HSE06 run on N2 O1 Si2 (Cmc2_1), Sc substitutional on Si (Sc_{Si}), minimum-energy configuration at every charge state (remark: not checked against measurements) finished: lowest of the three principal elastic dipole components, charge -1, Fermi level pinned to the VBM (positive = lattice dilation) = 7.9 eV, second-largest principal value of the elastic dipole tensor Pij at q = -1 with the Fermi level at the valence band edge (positive sign for expansion) = 14.6 eV, largest elastic dipole eigenvalue at charge -1, Fermi energy at the valence-band maximum (positive if the lattice expands) = 19.4 eV
DD-r2SCAN run on Si, Al–Se defect pair (Al_{Si}–Se_{Si}), minimum-energy configuration at every charge state finished: lowest of the three principal elastic dipole components, charge +1, Fermi level pinned to the VBM (positive = lattice dilation) = 4.9 eV, second-largest principal value of the elastic dipole tensor Pij at q = +1 with the Fermi level at the valence band edge (positive sign for expansion) = 6.1 eV, largest elastic dipole eigenvalue at charge +1, Fermi energy at the valence-band maximum (positive if the lattice expands) = 6.1 eV
HSE06 run on 4H-SiC, As–C defect pair (As_{Si}–C_{i}), minimum-energy configuration at every charge state (remark: the spin is unsure; the pair may not be bound; not checked against measurements) finished: lowest of the three principal elastic dipole components, charge +1, Fermi level pinned to the VBM (positive = lattice dilation) = 13.8 eV, second-largest principal value of the elastic dipole tensor Pij at q = +1 with the Fermi level at the valence band edge (positive sign for expansion) = 15.7 eV, largest elastic dipole eigenvalue at charge +1, Fermi energy at the valence-band maximum (positive if the lattice expands) = 35.9 eV
HSE06 run on α-quartz SiO2 (P3221), Ge on Si's site next to interstitial Cu, in its lowest form at each charge (remark: the supercell may bias an open shell's anisotropy; not checked against measurements) finished: lowest of the three principal elastic dipole components, charge +2, Fermi level pinned to the VBM (positive = lattice dilation) = -2.8 eV, second-largest principal value of the elastic dipole tensor Pij at q = +2 with the Fermi level at the valence band edge (positive sign for expansion) = -0.9 eV, largest elastic dipole eigenvalue at charge +2, Fermi energy at the valence-band maximum (positive if the lattice expands) = 4.0 eV
HSEsol run on m-HfO2, Lu–Sn defect pair (Lu_{Hf}–Sn_{Hf}), minimum-energy configuration at every charge state (remark: the supercell may bias an open shell's anisotropy; not checked against measurements) finished: lowest of the three principal elastic dipole components, charge +1, Fermi level pinned to the VBM (positive = lattice dilation) = 3.3 eV, second-largest principal value of the elastic dipole tensor Pij at q = +1 with the Fermi level at the valence band edge (positive sign for expansion) = 11.7 eV, largest elastic dipole eigenvalue at charge +1, Fermi energy at the valence-band maximum (positive if the lattice expands) = 14.7 eV
DD-r2SCAN run on Mg1 O1, Na–Na defect pair (Na_{Mg}–Na_{Mg}), minimum-energy configuration at every charge state (remark: the pair may not be bound; not checked against measurements) finished: lowest of the three principal elastic dipole components, charge -2, Fermi level pinned to the VBM (positive = lattice dilation) = 12.9 eV, second-largest principal value of the elastic dipole tensor Pij at q = -2 with the Fermi level at the valence band edge (positive sign for expansion) = 13.5 eV, largest elastic dipole eigenvalue at charge -2, Fermi energy at the valence-band maximum (positive if the lattice expands) = 14.9 eV
HSE06 run on sapphire (Al2O3), Ca–N defect pair (Ca_{Al}–N_{O}), minimum-energy configuration at every charge state (remark: the pair may not be bound; not checked against measurements) finished: lowest of the three principal elastic dipole components, charge -2, Fermi level pinned to the VBM (positive = lattice dilation) = 10.9 eV, second-largest principal value of the elastic dipole tensor Pij at q = -2 with the Fermi level at the valence band edge (positive sign for expansion) = 36.1 eV, largest elastic dipole eigenvalue at charge -2, Fermi energy at the valence-band maximum (positive if the lattice expands) = 37.0 eV
HSE06 run on hafnon (HfSiO4), Ti–vacancy defect pair (Ti_{Hf}–V_{O}), minimum-energy configuration at every charge state (remark: the supercell may bias an open shell's anisotropy; not checked against measurements) finished: lowest of the three principal elastic dipole components, charge +1, Fermi level pinned to the VBM (positive = lattice dilation) = -9.0 eV, second-largest principal value of the elastic dipole tensor Pij at q = +1 with the Fermi level at the valence band edge (positive sign for expansion) = 0.7 eV, largest elastic dipole eigenvalue at charge +1, Fermi energy at the valence-band maximum (positive if the lattice expands) = 8.6 eV
r2SCAN run on rutile GeO2, vanadium substitutional on Ge, minimum-energy configuration at every charge state (remark: the supercell may bias an open shell's anisotropy; not checked against measurements) finished: lowest of the three principal elastic dipole components, charge -1, Fermi level pinned to the VBM (positive = lattice dilation) = 3.6 eV, second-largest principal value of the elastic dipole tensor Pij at q = -1 with the Fermi level at the valence band edge (positive sign for expansion) = 8.2 eV, largest elastic dipole eigenvalue at charge -1, Fermi energy at the valence-band maximum (positive if the lattice expands) = 10.2 eV
DD-r2SCAN run on wurtzite AlN (P63mc), Ga on Al's site next to S on N's site, in its lowest form at each charge (remark: not checked against measurements) finished: P_min (q = 0), lowest principal value of the elastic dipole tensor Pij (P > 0 for expansion) = 20.6 eV, intermediate principal elastic dipole component, charge 0 (sign convention: positive = expansive) = 21.3 eV, largest eigenvalue of the defect force-dipole tensor at charge 0 (positive when the defect expands the lattice) = 24.6 eV
r2SCAN run on cubic Y2O3 (Ia-3), Ti substitutional on Y (Ti_{Y}), minimum-energy configuration at every charge state (remark: the supercell may bias an open shell's anisotropy; not checked against measurements) finished: lowest of the three principal elastic dipole components, charge -1, Fermi level pinned to the VBM (positive = lattice dilation) = -4.4 eV, second-largest principal value of the elastic dipole tensor Pij at q = -1 with the Fermi level at the valence band edge (positive sign for expansion) = -4.4 eV, largest elastic dipole eigenvalue at charge -1, Fermi energy at the valence-band maximum (positive if the lattice expands) = -2.9 eV
r2SCAN run on In1 P1, Be–vacancy defect pair (Be_{In}–V_{P}), minimum-energy configuration at every charge state finished: P_min (q = 0), lowest principal value of the elastic dipole tensor Pij (P > 0 for expansion) = -19.1 eV, intermediate principal elastic dipole component, charge 0 (sign convention: positive = expansive) = -13.0 eV, largest eigenvalue of the defect force-dipole tensor at charge 0 (positive when the defect expands the lattice) = -5.7 eV
HSE06 run on wurtzite ZnO (P63mc), Cu on Zn's site next to Ga on Zn's site, in its lowest form at each charge (remark: not checked against measurements) finished: lowest of the three principal elastic dipole components, charge +1, Fermi level pinned to the VBM (positive = lattice dilation) = -1.5 eV, second-largest principal value of the elastic dipole tensor Pij at q = +1 with the Fermi level at the valence band edge (positive sign for expansion) = 1.0 eV, largest elastic dipole eigenvalue at charge +1, Fermi energy at the valence-band maximum (positive if the lattice expands) = 2.6 eV
DD-r2SCAN run on β-Ga2O3 (C2/m), Hf on Ga's site next to a vacancy of Ga, in its lowest form at each charge (remark: the supercell may bias an open shell's anisotropy; not checked against measurements) finished: P_min (q = 0), lowest principal value of the elastic dipole tensor Pij (P > 0 for expansion) = 0.8 eV, intermediate principal elastic dipole component, charge 0 (sign convention: positive = expansive) = 3.6 eV, largest eigenvalue of the defect force-dipole tensor at charge 0 (positive when the defect expands the lattice) = 11.5 eV
r2SCAN run on Te1 Zn1, Ni substitutional on Zn (Ni_{Zn}), minimum-energy configuration at every charge state (remark: not checked against measurements) finished: P_min (q = 0), lowest principal value of the elastic dipole tensor Pij (P > 0 for expansion) = -2.9 eV, intermediate principal elastic dipole component, charge 0 (sign convention: positive = expansive) = -2.9 eV, largest eigenvalue of the defect force-dipole tensor at charge 0 (positive when the defect expands the lattice) = 0.4 eV
r2SCAN run on beta-Si3N4 (P6_3/m), Al–B defect pair (Al_{Si}–B_{Si}), minimum-energy configuration at every charge state (remark: not checked against measurements) finished: P_min (q = 0), lowest principal value of the elastic dipole tensor Pij (P > 0 for expansion) = -17.6 eV, intermediate principal elastic dipole component, charge 0 (sign convention: positive = expansive) = 1.1 eV, largest eigenvalue of the defect force-dipole tensor at charge 0 (positive when the defect expands the lattice) = 13.9 eV